We ran LDA on hexagonal close-packed aluminum (remark: without LO-TO splitting) and found that its ω_max(Γ) is 315 cm^-1.
We ran MACE-MPA-0 (machine-learned potential) on Au2Ni3Sn2 (Cm) and found that its volume per atom is 17 A^3/atom.
We ran LDA on Al3PSb2 (I4/mmm) and found that its density of states within about 0.2 eV of the Fermi energy is 0.462 states/eV per atom.
We ran PBEsol+D3(BJ) on a sheet of BiSbTe3 (+0.8% biaxial strain in its plane) and found that its ionization energy is 5.0 eV.
When a sheet of ordered In0.75Ga0.25Se0.75S0.25 (biaxial in-plane strain ε = +0.75%) is calculated with GGA-PBEsol (remark: without LO-TO splitting), the ω_max(Γ) is 294 cm^-1.
When lithium iron arsenide (P4/nmm) is calculated with AM05, the density of states within about 0.2 eV of the Fermi energy is 0.807 states/eV per atom, the spin polarization P close to the Fermi level is -34.92 % and the maximum spin magnetic moment on a single atom is 1.206 μB.
When silica (Ima2) (+2.25% (100) biaxial strain) is calculated with MACE-MPA-0 (machine-learned potential), the energy relative to the unstrained structure is 1.767 meV atom⁻¹ and the avg. in-plane stress (+ = tension) is 0.735 GPa.
We ran GGA-PBEsol on Li2NiCuO4 (P2/m) and found that its mass density is 4.882 g/cm3, its mean NN distance is 1.912 Å, its unit-cell parameter a is 4.976 Å, its b-axis lattice constant is 2.770 Å, its c is 5.029 Å and its interaxial angle β in the conventional cell is 101.0 degrees.
When HfSi3C2Ge2 (P3m1) is calculated with GGA-PBEsol, the volume per atom is 15 A^3/atom.
When Pt2NiAg2Cu7 (Pmmm) is calculated with r²SCAN (remark: doubtful: the average over energy may be far from the value at the Fermi level itself, and can even change the other way), the density of states within about 0.4 eV of the Fermi energy is 0.431 states/eV per atom.
We ran LDA on VNbTe4 (P-6m2) (remark: doubtful: it includes the strain energy of another functional's geometry) and found that its formation energy per atom is -0.4 eV atom⁻¹.
We ran PBE+U on Ba3Cr4O9 (R-3) and found that its maximum spin magnetic moment on a single atom is 2.910 μB.